{"compound": "PbZr0.25Sn0.75O3–SrHf0.75Sn0.25O3 heterointerface, strained to KTaO3 (001)", "method": "a dielectric-dependent hybrid + spin-orbit coupling", "remark": "this method failed a lab check: barrier for electrons", "conduction band offset ΔE_c (positive if lower in PbZr0.25Sn0.75O3) [eV]": 2.410}
{"compound": "β-(Al0.75Ga0.25)2O3–β-(Al0.375Ga0.625)2O3 heterointerface, strained to β-(Al0.75Ga0.25)2O3 (001)", "method": "a dielectric-dependent hybrid + spin-orbit coupling", "conduction band offset ΔE_c (positive if lower in β-(Al0.75Ga0.25)2O3) [eV]": -0.744, "calculated band gap of β-(Al0.75Ga0.25)2O3 [eV]": 7.041, "calculated band gap of β-(Al0.375Ga0.625)2O3 [eV]": 6.108}
{"compound": "In0.1875Ga0.8125P0.25Sb0.75–InAsP (P content 12.5%) heterointerface, strained to GaSb (001)", "method": "HSE06 + spin-orbit coupling", "conduction band offset ΔE_c (positive if lower in In0.1875Ga0.8125P0.25Sb0.75) [eV]": -0.570, "valence band offset ΔE_v (positive if lower in InAs0.875P0.125) [eV]": 0.496, "calculated band gap of In0.1875Ga0.8125P0.25Sb0.75 [eV]": 0.419, "calculated band gap of InAs0.875P0.125 [eV]": 0.344}
{"compound": "Ge/Si0.21875Ge0.78125 on Si0.25Ge0.75(001)", "method": "HSE06 + spin-orbit coupling", "conduction band offset ΔE_c (positive if lower in Ge) [eV]": 0.008, "valence band offset ΔE_v (positive if lower in Si0.21875Ge0.78125) [eV]": 0.226, "calculated band gap of Ge [eV]": 0.704, "calculated band gap of Si0.21875Ge0.78125 [eV]": 0.938}
{"compound": "GaAs0.875P0.125/In0.5625Al0.4375P on GaAs(001)", "method": "HSE06 + spin-orbit coupling", "conduction band offset ΔE_c (positive if lower in GaAs0.875P0.125) [eV]": 0.152, "valence band offset ΔE_v (positive if lower in In0.5625Al0.4375P) [eV]": 0.650, "calculated band gap of GaAs0.875P0.125 [eV]": 1.401, "calculated band gap of In0.5625Al0.4375P [eV]": 2.203}
{"compound": "In0.625Ga0.375As0.875P0.125–InGaAs (In content 50%) heterointerface, strained to In0.5625Al0.4375As (110)", "method": "HSE06 + spin-orbit coupling", "conduction band offset ΔE_c (positive if lower in In0.625Ga0.375As0.875P0.125) [eV]": -0.007, "valence band offset ΔE_v (positive if lower in In0.5Ga0.5As) [eV]": -0.037, "calculated band gap of In0.625Ga0.375As0.875P0.125 [eV]": 0.647, "calculated band gap of In0.5Ga0.5As [eV]": 0.602}
{"compound": "AlP0.25Sb0.75/InP0.9375Sb0.0625 on InP(110)", "method": "HSE06 + spin-orbit coupling", "conduction band offset ΔE_c (positive if lower in AlP0.25Sb0.75) [eV]": -0.430, "valence band offset ΔE_v (positive if lower in InP0.9375Sb0.0625) [eV]": 0.444, "calculated band gap of AlP0.25Sb0.75 [eV]": 1.117, "calculated band gap of InP0.9375Sb0.0625 [eV]": 1.131}
{"compound": "BaZr0.5Sn0.5O3–LaYO3 heterointerface, strained to LaInO3 (001)", "method": "a dielectric-dependent hybrid + spin-orbit coupling", "remark": "this method failed a lab check: barrier for electrons", "conduction band offset ΔE_c (positive if lower in BaZr0.5Sn0.5O3) [eV]": 0.861}
{"compound": "InAlP (In content 75%)–InAsP (P content 93.75%) heterointerface, strained to In0.875Al0.125P (001)", "method": "HSE06 + spin-orbit coupling", "conduction band offset ΔE_c (positive if lower in In0.75Al0.25P) [eV]": -0.367, "valence band offset ΔE_v (positive if lower in InAs0.0625P0.9375) [eV]": -0.179, "calculated band gap of In0.75Al0.25P [eV]": 1.868, "calculated band gap of InAs0.0625P0.9375 [eV]": 1.321}
{"compound": "ZnCdSe (Zn content 18.75%)–InGaSb (In content 12.5%) heterointerface, strained to InAs (110)", "method": "HSE06 + spin-orbit coupling", "remark": "this method failed a lab check: barrier for electrons", "conduction band offset ΔE_c (positive if lower in Zn0.1875Cd0.8125Se) [eV]": 0.613}
{"compound": "GaN–AlN heterointerface, strained to AlN (0001)", "method": "HSE06 + spin-orbit coupling", "conduction band offset ΔE_c (positive if lower in GaN) [eV]": 1.418, "calculated band gap of GaN [eV]": 3.325, "calculated band gap of AlN [eV]": 5.636, "experimental value": "the interface of AlN with GaN: conduction band offset 1.75 eV (in size, approximate value)"}
{"compound": "Hg0.25Zn0.75S0.0625Te0.9375–ZnTe heterointerface, strained to ZnTe (001)", "method": "HSE06 + spin-orbit coupling", "conduction band offset ΔE_c (positive if lower in Hg0.25Zn0.75S0.0625Te0.9375) [eV]": 0.620, "valence band offset ΔE_v (positive if lower in ZnTe) [eV]": 0.147, "calculated band gap of Hg0.25Zn0.75S0.0625Te0.9375 [eV]": 1.222, "calculated band gap of ZnTe [eV]": 1.989}
{"compound": "Zn0.125Mg0.875S0.8125Te0.1875/CdS on GaAs(001)", "method": "HSE06 + spin-orbit coupling", "conduction band offset ΔE_c (positive if lower in Zn0.125Mg0.875S0.8125Te0.1875) [eV]": -1.275, "valence band offset ΔE_v (positive if lower in CdS) [eV]": 0.125, "calculated band gap of Zn0.125Mg0.875S0.8125Te0.1875 [eV]": 3.192, "calculated band gap of CdS [eV]": 2.043}
{"compound": "PbHfO3–KTaO3 heterointerface, strained to KTaO3 (001)", "method": "a dielectric-dependent hybrid + spin-orbit coupling", "remark": "this method failed a lab check: barrier for electrons", "conduction band offset ΔE_c (positive if lower in PbHfO3) [eV]": -0.174}
{"compound": "La0.5Bi0.5AlO3–La0.5Y0.5AlO3 heterointerface, strained to La0.5Y0.5AlO3 (001)", "method": "a dielectric-dependent hybrid + spin-orbit coupling", "remark": "this method failed a lab check: barrier for electrons", "conduction band offset ΔE_c (positive if lower in La0.5Bi0.5AlO3) [eV]": 2.457}
{"compound": "AlAsP (P content 75%)–GaAs heterointerface, strained to GaAs (001)", "method": "HSE06 + spin-orbit coupling", "conduction band offset ΔE_c (positive if lower in AlAs0.25P0.75) [eV]": 0.246, "valence band offset ΔE_v (positive if lower in GaAs) [eV]": -0.811, "calculated band gap of AlAs0.25P0.75 [eV]": 1.870, "calculated band gap of GaAs [eV]": 1.304}
{"compound": "Zn0.6875Mg0.3125S0.125Te0.875–In0.125Al0.5Ga0.375Sb heterointerface, strained to GaSb (110)", "method": "HSE06 + spin-orbit coupling", "remark": "this method failed a lab check: barrier for electrons", "conduction band offset ΔE_c (positive if lower in Zn0.6875Mg0.3125S0.125Te0.875) [eV]": -0.088}
{"compound": "AlGaAs (Al content 62.5%)–GaAs heterointerface, strained to GaAs (001)", "method": "HSE06 + spin-orbit coupling", "conduction band offset ΔE_c (positive if lower in Al0.625Ga0.375As) [eV]": -0.289, "valence band offset ΔE_v (positive if lower in GaAs) [eV]": -0.361, "calculated band gap of Al0.625Ga0.375As [eV]": 1.955, "calculated band gap of GaAs [eV]": 1.304}
{"compound": "KNb0.75Sb0.25O3–BaSn0.5Ge0.5O3 heterointerface, strained to GdScO3 (001)", "method": "a dielectric-dependent hybrid + spin-orbit coupling", "remark": "this method failed a lab check: barrier for electrons", "conduction band offset ΔE_c (positive if lower in KNb0.75Sb0.25O3) [eV]": -0.935}
{"compound": "In0.5Al0.5P/GaAs0.6875P0.3125 on GaAs(001)", "method": "HSE06 + spin-orbit coupling", "conduction band offset ΔE_c (positive if lower in In0.5Al0.5P) [eV]": 0.024, "valence band offset ΔE_v (positive if lower in GaAs0.6875P0.3125) [eV]": -0.674, "calculated band gap of In0.5Al0.5P [eV]": 2.199, "calculated band gap of GaAs0.6875P0.3125 [eV]": 1.550}
{"compound": "InAsSb (Sb content 68.75%)–InGaSb (In content 81.25%) heterointerface, strained to In0.8125Ga0.1875Sb (001)", "method": "HSE06 + spin-orbit coupling", "remark": "a layer has next to no gap", "conduction band offset ΔE_c (positive if lower in InAs0.3125Sb0.6875) [eV]": 0.299, "valence band offset ΔE_v (positive if lower in In0.8125Ga0.1875Sb) [eV]": -0.079, "calculated band gap of InAs0.3125Sb0.6875 [eV]": -0.133, "calculated band gap of In0.8125Ga0.1875Sb [eV]": 0.087}
{"compound": "β-Al0.25In0.25Ga1.5O3/β-Al0.5In0.25Ga1.25O3 on β-Al0.5In0.25Ga1.25O3(010)", "method": "a dielectric-dependent hybrid + spin-orbit coupling", "conduction band offset ΔE_c (positive if lower in β-Al0.25In0.25Ga1.5O3) [eV]": 0.234, "calculated band gap of β-Al0.25In0.25Ga1.5O3 [eV]": 4.974, "calculated band gap of β-Al0.5In0.25Ga1.25O3 [eV]": 5.135}
{"compound": "AlAsP (P content 93.75%)–AlGaP (Al content 56.25%) heterointerface, strained to AlAs0.0625P0.9375 (001)", "method": "HSE06 + spin-orbit coupling", "conduction band offset ΔE_c (positive if lower in AlAs0.0625P0.9375) [eV]": 0.214, "valence band offset ΔE_v (positive if lower in Al0.5625Ga0.4375P) [eV]": -0.232, "calculated band gap of AlAs0.0625P0.9375 [eV]": 2.207, "calculated band gap of Al0.5625Ga0.4375P [eV]": 2.188}
{"compound": "MgS–GaAsP (P content 31.25%) heterointerface, strained to GaAs0.6875P0.3125 (110)", "method": "HSE06 + spin-orbit coupling", "remark": "this method failed a lab check: barrier for electrons", "conduction band offset ΔE_c (positive if lower in MgS) [eV]": -0.291}
{"compound": "MgS0.25Se0.75/GaAs0.1875Sb0.8125 on InP(110)", "method": "HSE06 + spin-orbit coupling", "remark": "this method failed a lab check: barrier for electrons", "conduction band offset ΔE_c (positive if lower in MgS0.25Se0.75) [eV]": -0.204}
{"compound": "Ba0.5Ca0.5HfO3–BaZr0.75Ti0.25O3 heterointerface, strained to BaZr0.75Ti0.25O3 (001)", "method": "a dielectric-dependent hybrid + spin-orbit coupling", "remark": "this method failed a lab check: barrier for electrons", "conduction band offset ΔE_c (positive if lower in Ba0.5Ca0.5HfO3) [eV]": -1.484}
{"compound": "CdTe/Hg0.5Cd0.5Te on CdTe(001)", "method": "HSE06 + spin-orbit coupling", "conduction band offset ΔE_c (positive if lower in CdTe) [eV]": -0.591, "valence band offset ΔE_v (positive if lower in Hg0.5Cd0.5Te) [eV]": -0.250, "calculated band gap of CdTe [eV]": 1.266, "calculated band gap of Hg0.5Cd0.5Te [eV]": 0.425}
{"compound": "KTaO3–KTa0.5Nb0.5O3 heterointerface, strained to KTa0.5Nb0.5O3 (001)", "method": "a dielectric-dependent hybrid + spin-orbit coupling", "remark": "this method failed a lab check: barrier for electrons", "conduction band offset ΔE_c (positive if lower in KTaO3) [eV]": -0.371}
{"compound": "AlAs0.625Sb0.375/In0.625Ga0.375As on InP(001)", "method": "HSE06 + spin-orbit coupling", "conduction band offset ΔE_c (positive if lower in AlAs0.625Sb0.375) [eV]": -0.887, "valence band offset ΔE_v (positive if lower in In0.625Ga0.375As) [eV]": -0.099, "calculated band gap of AlAs0.625Sb0.375 [eV]": 1.523, "calculated band gap of In0.625Ga0.375As [eV]": 0.536}
{"compound": "β-(Al0.625Ga0.375)2O3–β-(Al0.75Ga0.25)2O3 heterointerface, strained to β-Al0.25Ga1.75O3 (010)", "method": "a dielectric-dependent hybrid + spin-orbit coupling", "conduction band offset ΔE_c (positive if lower in β-(Al0.625Ga0.375)2O3) [eV]": 0.179, "calculated band gap of β-(Al0.625Ga0.375)2O3 [eV]": 6.448, "calculated band gap of β-(Al0.75Ga0.25)2O3 [eV]": 6.705}
{"compound": "AlGaAs (Al content 43.75%)–In0.25Ga0.75As0.3125P0.6875 heterointerface, strained to GaAs (001)", "method": "HSE06 + spin-orbit coupling", "conduction band offset ΔE_c (positive if lower in Al0.4375Ga0.5625As) [eV]": -0.224, "valence band offset ΔE_v (positive if lower in In0.25Ga0.75As0.3125P0.6875) [eV]": 0.016, "calculated band gap of Al0.4375Ga0.5625As [eV]": 1.916, "calculated band gap of In0.25Ga0.75As0.3125P0.6875 [eV]": 1.708}
{"compound": "Ge/AlAs0.875P0.125 on GaAs(110)", "method": "HSE06 + spin-orbit coupling", "remark": "this method failed a lab check: barrier for electrons", "conduction band offset ΔE_c (positive if lower in Ge) [eV]": -0.034}